{"compound": "first intermediate in the aqueous cleavage of the Si-O bond of Si(CH2Cl)(OH)2-OSiH3 (a cluster model of a low-k film or a silane's monolayer) by water", "system": "3 further explicit waters, in pure water, associative path; at this point: adduct", "method": "ωB97M-V/SMD//B3LYP-D4", "Si-O Wiberg bond order (bond to the leaving group)": 0.53, "intrinsic atomic orbital charge on the central Si [e]": 1.77, "intrinsic atomic orbital charge on the leaving O [e]": -1.04}
{"compound": "gas-phase dissociative electron attachment e⁻ + WF5(NEt2) → WF5⁻ + NEt2", "method": "PBE0-D3(BJ)//ωB97X-D3(BJ)", "remark": "not checked against measurements", "thermochemical threshold energy at 0 K [eV]": 0.81}
{"compound": "gas-phase dissociation Si(OH)(OtBu)3 → Si(OH)(OtBu)2 + OtBu", "method": "B2GP-PLYP-D3(BJ)//ωB97X-D3(BJ)", "remark": "not checked against measurements", "bond dissociation energy at 0 K [eV]": 5.45}
{"compound": "baddeleyite (zirconium dioxide)", "system": "cobalt incorporated on the zirconium sublattice, total magnetic moment 5 μB for q = 0 and 4 μB for q = -1", "method": "r²SCAN", "remark": "the spin is unsure; the host also self-traps holes; such energies were too low in their lab check", "vertical photoionization energy (hole release from charge 0) [eV]": 1.28}
{"compound": "aqueous conversion of [Mn(NH3)2(OH)(H2O)3]⁺ (octahedral, sextet) to [Mn(NH3)2(OH)(H2O)2]⁺ (trigonal bipyramidal, sextet)", "system": "reaction balanced with liquid water", "method": "ωB97M-V/SMD//B3LYP-D4 with 12 explicit outer waters and a learned potential's vibrations", "remark": "not checked against measurements; unsure by about 10 kJ/mol", "standard Gibbs energy change at 25 °C [kJ/mol]": 20.0}
{"compound": "H atom transfer from adsorbed NH3 to the Si-terminated C54-TiSi2(111) surface, leaving NH2*", "method": "RPBE//rev-vdW-DF2", "remark": "not checked against measurements", "reaction energy (each species adsorbed separately) [eV]": -0.21}
{"compound": "Janus 2H MoSSe monolayer (no substrate) with substitutional W_Mo", "method": "r2SCAN+rVV10", "most stable charge with Fermi level in mid gap [e]": 0.00}
{"compound": "isolated system of one neutral silicon atom and one neutral palladium atom", "system": "lowest electronic state found, interaction energy divided by the bare nuclear Coulomb repulsion", "method": "scalar-relativistic r2SCAN", "remark": "not checked against measurements", "screening function (1.8 Å apart)": -0.000441, "screening function (2 Å apart)": -0.000737}
{"compound": "the aqueous conversion of [Cu(C2O4)2(H2O)]²⁻ (square pyramidal, doublet, ligand bound by 4 carboxyl O) to [Cu(C2O4)2]²⁻ (square planar, doublet, ligand bound by 4 carboxyl O)", "system": "balanced by liquid water; ligand, in any protonation state: oxalate", "method": "PBE0-D3(BJ)/SMD//B3LYP-D4 with no outer waters", "remark": "not checked against measurements", "standard Gibbs energy change at 25 °C [kJ/mol]": -3.1}
{"compound": "SiN:H (Si-rich, amorphous, H content 13 at.%, model Si52N56H16)", "system": "reaction Si-H + H2O → Si-OH + H2 of one molecule with one Si-H bond, at one 1.49 Å bond picked for a low transition state, with the attacked Si bonded to 1 H, 2 N and 1 Si, and the leaving H to 1 Si", "method": "r2SCAN+rVV10", "remark": "this method missed its lab check on reaction energies; the glass is a bond-switching model", "reaction energy (from the free gas and the empty glass, with the by-product removed to the gas, negative if favourable) [eV]": -1.22}
{"compound": "surface reaction cyclo[C(CH2CH3)CH2CH2CH2CH]* → cyclo[C(CH2CH3)CH2CH2CHCH]* + H* over the Si-terminated (111) plane of NiSi2", "method": "harmonic transition-state theory on r2SCAN+rVV10//rev-vdW-DF2", "remark": "the same calculation in rev-vdW-DF2 missed its lab check on barriers", "log10 of the forward rate constant in s⁻¹ (200 °C)": 5.0, "log10 of the forward rate constant in s⁻¹ (300 °C)": 6.6, "log10 of the forward rate constant in s⁻¹ (400 °C)": 7.7, "log10 of the backward rate constant in s⁻¹ (300 °C, per site at unit coverages)": 4.1, "log10 of the reaction probability per collision from the gas (300 °C)": -1.8}
{"compound": "Zr4Al3", "space_group": "P6/mmm", "method": "RPBE + Boltzmann transport", "remark": "the same calculation in r2SCAN missed its lab check", "phonon-limited resistivity at 295 K (along a) [μΩ cm]": 34.2, "phonon-limited resistivity at 295 K (along c) [μΩ cm]": 16.5, "phonon-limited resistivity at 295 K (averaged over directions) [μΩ cm]": 25.2}
{"compound": "atomic F adsorbed on Ni/Si-terminated NiSi(010) (axes b < a < c)", "method": "detailed balance with unit sticking on RPBE//rev-vdW-DF2", "remark": "the same calculation in rev-vdW-DF2 missed its lab check on binding energies", "log10 of the desorption rate constant in s⁻¹ (200 °C)": -38.0, "log10 of the desorption rate constant in s⁻¹ (300 °C)": -28.9, "log10 of the desorption rate constant in s⁻¹ (400 °C)": -22.4}
{"compound": "the 180° domain wall on (21-30) in wurtzite CdSe", "system": "an IDB* with a kink every 2½ cells, whose step moves those kinks, at -3% biaxial strain across the polar axis", "method": "LDA on r2SCAN+rVV10 geometries", "remark": "not checked against measurements", "wall energy [mJ/m²]": 156, "barrier for the whole wall to move one step [mJ/m²]": 90.1}
{"compound": "rhodium metal", "space_group": "#225", "system": "P = 4 GPa, hydrostatic and constant", "method": "RPBE", "lattice constant a [Å]": 3.833, "observed": "Rh (fcc, Fm-3m) at ambient pressure: a = 3.803 Å (293 K)"}
{"compound": "β-Si3N4 (0001) with surface densities of 6.0 nm⁻² for NH2 and 6.0 nm⁻² for NH", "system": "Si atom (in SiH3; bonded to 3 H, and to N of the surface) of the adsorbed product of the step N-H* + Si2H6 → N-SiH3* + SiH4, at a coverage of 0.67/nm²", "method": "r2SCAN on r2SCAN+rVV10 geometries", "remark": "the product may have lower forms", "Bader charge of Si (ground state) [e]": 2.75, "Bader charge of Si (with the core hole, counting its charge) [e]": 2.10, "adsorbate's gain of Bader electrons with the core hole (which overstates the charge transfer)": 0.37}
{"compound": "interstitial O near the interface of amorphous Al2O3 on amorphous InGaZnO4", "system": "5.0 Å into the amorphous Al2O3 from interface 2, bonded to 2 Al + 1 O at charge 0, bonded to 3 Al at charge -2", "method": "TASK", "remark": "one site in one model; the same calculation in HSE06 missed its lab check", "transition level above valence band of amorphous InGaZnO4 (0/-2) [eV]": 1.01}
{"compound": "trivalent Si center back-bonded to two Si atoms and one O atom near the Si(001)/SiO2 interface", "system": "1.2 Å into the Si from interface 1, total charge 0, reaction: Si• + HF → Si-F + H", "method": "RPBE", "remark": "one path at one site in one model; the released atom ends up bonded, not free; not checked against measurements", "reaction energy (final less initial state) [eV]": -1.01}
{"compound": "Al-doped monoclinic HfO2 (P21/c) with 6.25% of cation sites doped, charge-compensating O vacancies on 1.56% of O sites and uncompensated O vacancies on a further 1.56%", "system": "fully relaxed Hf30Al2O62 supercell, one special quasi-random structure", "method": "LDA", "remark": "not checked against measurements", "shortest edge of the pseudocubic cell [Å]": 5.042, "middle edge of the pseudocubic cell [Å]": 5.098, "longest edge of the pseudocubic cell [Å]": 5.208}
{"compound": "amorphous ZrO2 on amorphous Al2O3", "system": "Zr atom (bonded to 5 O at 1.99 to 2.32 Å; 2.3 Å from the defect's centre; 2.0 Å into the amorphous ZrO2 from the interface) at an O vacancy (charge +2; 3.1 Å into the amorphous ZrO2 from the interface) in a stack", "method": "r2SCAN ΔSCF on HSE06 geometries", "remark": "atoms' shifts narrowly missed their lab check; one small model of the interface; includes a wider rearrangement of the stack", "core-level Zr 3d binding-energy shift (relative to the mean line inside the amorphous ZrO2 without the defect) [eV]": 0.91}
{"compound": "transition state of the gas-phase ligand exchange Rh(acac)(cod) + Si2H6 → RhH(cod) + CH3C(O)CHC(CH3)OSiH2SiH3", "system": "singlet path; acac: acetylacetonate, cod: 1,5-cyclooctadiene", "method": "ωB97X-D3(BJ)", "Si-O distance (forming bond) [Å]": 2.13, "Si-O Mayer bond order (forming bond)": 0.39}
{"compound": "amorphous InGaZnO4 (a-InGaZnO4)", "system": "H atom (neighbours Zn at 1.62 Å (which has 3 O), Zn at 1.75 Å (4 O); nearest O at 2.34 and 2.60 Å) at interstitial H (charge -1; as H on metal; nearest metals Zn at 1.6 Å, Zn at 1.8 Å, Ga at 2.6 Å, Zn at 2.7 Å and In at 3.2 Å)", "method": "r²SCAN", "remark": "such values missed their lab check, which had only other elements; a learned potential made the glass; usually not the lowest form at this charge", "quadrupole coupling C_Q of ²H [MHz]": 0.065, "field-gradient asymmetry η": 0.36}
{"compound": "α-cristobalite SiO2(101) with 4.9 single silanols per nm²", "system": "reaction O-HfBr3* + H2O → O-HfBr2(OH)* + HBr (co-reactant's ligand exchange; following O-H* + HfBr4 → O-HfBr3* + HBr; the grafted Hf is bonded to one O and one OH of the surface), 1.63 nm² cell", "method": "r2SCAN+rVV10", "Bader charge of the reacting Hf atom at the transition state [e]": 2.54, "Bader charge of the reacting Br atom at the transition state [e]": -0.19, "Bader charge of the reacting O atom at the transition state [e]": -1.28, "Bader charge of the reacting H atom at the transition state [e]": 0.20}
{"compound": "disilicon dinitride oxide", "space_group": "#36", "system": "defect pair of fluorine incorporated on the oxygen sublattice and a silicon monovacancy, q = -3, point group C1", "method": "RPBE at r2SCAN's lattice", "bond length F-Si (at the defect) [Å]": 1.595}
{"compound": "gas-phase dissociation InMe3(NCMe) → InMe3 + MeCN", "system": "NCMe: acetonitrile", "method": "PBE0-D3(BJ)//ωB97X-D3(BJ)", "remark": "not checked against measurements", "bond dissociation energy at 0 K [eV]": 0.43}
{"compound": "Ga2O3", "space_group": "C2/m", "system": "(001) surface, β-gallia-type structure, axes b < c < a, β = 104°, 17.0 Å slab, relaxed in the 1×1 cell, cut between atomic planes 0.71 Å apart, with O outermost on both sides, for the O atom 0.61 Å below the outermost atom", "method": "r²SCAN", "remark": "may depend on the slab's thickness", "outward displacement from the bulk site [Å]": 0.30, "lateral displacement from the bulk site [Å]": 0.14, "Bader charge [e]": -1.28, "shortest O-Ga distance [Å]": 1.918}
{"compound": "polar Pca2₁ phase of ZrO2 with 6.25 cat.% Ce", "system": "biaxially strained (-1%) (001) film, single Zr30Ce2O64 SQS, coherent polarization reversal through the tetragonal structure", "method": "GGA-PBEsol", "remark": "the same calculation in r2SCAN+rVV10 missed its lab check; real films switch at far lower fields", "intrinsic coercive field from the path's steepest slope (forward) [MV/cm]": 8.5, "intrinsic coercive field from the path's steepest slope (backward) [MV/cm]": 8.0}
{"compound": "a-InGaZnO (In:Ga:Zn = 3:1:1)", "system": "O atom (bonded to 1 In, 1 Ga and 1 Zn; 3.30 Å from the defect) at an O vacancy holding one H (charge -1; as H on metal; the missing O was bonded to 2 In and 2 Zn; nearest metals Zn at 2.0 Å, In at 2.3 Å, In at 2.4 Å, Ga at 2.5 Å and Zn at 2.6 Å)", "method": "r²SCAN", "remark": "not checked against measurements; a learned potential made the glass; it may ionize in a larger cell; metals trap two of the electrons, and in HSE06 such forms are almost never as stable as charge +1; without the cell's charged background, about 0.2 eV higher per unit of positive charge; with the core hole its sign may differ", "initial-state O 1s binding-energy shift (relative to its element's mean in the defect-free film) [eV]": -0.10, "initial-state O 1s binding-energy shift (relative to the same atom without the defect) [eV]": -0.24}
{"compound": "amorphous In-Zn oxide (In:Zn = 1:3)", "system": "Zn atom (neighbours O at 1.93, 1.93, 2.00 and 2.00 Å; nearest metal Zn at 2.82 Å; 2.71 Å from the defect) at an O vacancy holding two H (charge +1; as two H on metals; the missing O was bonded to 4 Zn; nearest metals Zn at 1.7 Å, Zn at 2.0 Å, Zn at 2.5 Å, Zn at 3.2 Å and Zn at 3.5 Å)", "method": "r²SCAN", "remark": "a learned potential made the glass; the structure isn't a minimum in HSE06; the isotropic part lacks core polarization; this form is never the stable one in HSE06", "isotropic ⁶⁷Zn hyperfine coupling [MHz]": -8.1, "principal ⁶⁷Zn hyperfine value (smallest in size) [MHz]": -7.5, "principal ⁶⁷Zn hyperfine value (middle in size) [MHz]": -7.7, "principal ⁶⁷Zn hyperfine value (largest in size) [MHz]": -9.0}
{"compound": "CH3N(CH3)CHC(CH3)O* → CH3N(CH)CH3* + CH3CO* step on the Ni-terminated (100) facet of δ-Ni2Si, indexed with b < a < c", "method": "rev-vdW-DF2", "C-C distance in the transition state (breaking bond) [Å]": 1.81, "magnitude of the transition state's imaginary frequency (rigid slab) [cm-1]": 380, "net Bader charge on the adsorbate in the transition state [e]": -0.33, "zero-point correction to the forward barrier [eV]": -0.11}
{"compound": "B adatom on the Mo(110) surface with an initial F areal density of 10.7 nm⁻²", "system": "supercell area of 1.12 nm²", "method": "RPBE//rev-vdW-DF2", "remark": "the same calculation in rev-vdW-DF2 missed its lab check on clean surfaces; the layer has a lower arrangement that the search missed", "formation energy (against BH3(g) and H2(g)) [eV]": -0.36, "change in adsorption energy from the clean surface (positive if weaker) [eV]": 0.41}
{"compound": "amorphous Ta2O5 with 4.7 OH groups per square nanometer", "system": "reaction O-H* + AlMe3 → O-AlMe2* + CH4 (first ligand exchange), 1.27 nm² supercell", "method": "RPBE//r2SCAN+rVV10", "remark": "not checked against measurements; one patch of a glass that a learned potential made", "adsorption energy before reaction (negative if bound) [eV]": -0.49, "reaction energy (from the separated reactants to the separated products) [eV]": -2.03, "reaction energy (from the separated reactants to the separated products, at the best site found) [eV]": -2.56, "reaction energy (from the separated reactants to the adsorbed products, before desorption) [eV]": -1.93, "desorption energy of the gaseous product [eV]": -0.10}